Calculated properties

crystal  symmetry  system  theory  remark  result
ErRuSi  Pnma  (101) surface, ending in Er over ErSi  DFT (r2SCAN)  -  outer atoms move out from slab middle (Er) -0.08 Å
Cu3PSe3S  Cm  (010) surface, ending in half a plane of CuSe over CuPSeS, from the bulk band edges  hybrid DFT (HSE06)  -  ionization energy 5.87 eV
monoclinic Mg6Se5S  C2/m  point defect V_Se, Wyckoff position 4g (0, 0.33, 0)  DD-RSH-CAM  further charges may be stable  transition level above valence band (+2/+1) 2.44 eV; transition level below conduction band (+2/+1) 0.79 eV; transition level above valence band (+1/0) 2.55 eV; transition level below conduction band (+1/0) 0.68 eV
tetragonal BiIn2Se4  P4/nnc  -  r²SCAN+rVV10  -  nearest neighbours (In–Se) 2.60 Å; nearest neighbours (Bi–Se) 2.96 Å
rhombohedral LiTaO3  -  interstitial He (He_i) diffusion, q=0  DFT (r2SCAN)  -  migration barrier (in all three dimensions) 1.10 eV
(11-1) monoclinic Cu2CdSiTeSe3 surface  Cm  outermost layer half a layer of Cd, subsurface Se  DFT (r2SCAN)  -  mean surface energy 0.43 J/m²; mean tensile surface stress averaged over directions -0.1 N/m
tetragonal Mg3BN3  P4/mmm  point defect N_B, at the chemical potential limit most favorable to the defect  r²SCAN with HSE06 band edges  further charges may be stable  formation energy with Fermi level in mid gap 3.49 eV
Ca6HfO8  Fm-3m  Al on Hf's site  r²SCAN with HSE06 band edges  -  transition level above valence band (0/-1) 1.53 eV; transition level below conduction band (0/-1) 4.32 eV
V5S4  I4/m  neutral S vacancy, S-rich  DFT (r2SCAN)  -  unrelaxed formation energy 4.09 eV; change of net moment 1 μB
bixbyite In2O3  Ia-3  interstitial N  DD-RSH-CAM  further charges may be stable  zero phonon line (electron capture at charge +3) 1.91 eV; relaxation energy (electron capture at charge +3) 1.46 eV; mean phonon energy (electron capture at charge +3) 123 meV; classical barrier to nonradiative capture (electron capture at charge +3) 0.03 eV
Si1.889Ge1.111N4  P6_3/m  random alloy  DFT (r2SCAN)  -  mixing energy 7.5 meV/atom; interaction parameter 0.075 eV per shared site; density 4.07 g/cm³; volume above Vegard's law -0.1 %
AlN  -  Y_Al-Zn_Al pair  hybrid DFT (HSE06)  -  binding energy (positive if they attract) (Fermi level at the valence band's top) 0.15 eV; binding energy (positive if they attract) (Fermi level at mid-gap) 0.04 eV; binding energy (positive if they attract) (Fermi level at the conduction band's bottom) 0.04 eV; binding energy (positive if they attract) (between neutral defects) 0.22 eV
monoclinic V5Se4  C2/m  -  DFT (r2SCAN)  -  nearest neighbours (V–Se) 2.57 Å; nearest neighbours (V–V) 2.57 Å
orthorhombic Li2Mg2(SO4)3  Pbcn  point defect Zn_Li  hybrid DFT (HSE06)  further charges may be stable  transition level above valence band (+1/-1) 5.28 eV; transition level below conduction band (+1/-1) 2.48 eV
RuMo2Se4  P-1  Sb on Se's site, site 2i at 0.12 0.28 0.88  r²SCAN with HSE06 band edges  -  unpaired electrons (charge 0) 1; unpaired electrons (charge -1) 0.00
Gd6WO12  R-3  neutral O vacancy, site 18f at 0.04 0.18 0.89, O-rich  DFT (r2SCAN)  -  formation energy 6.03 eV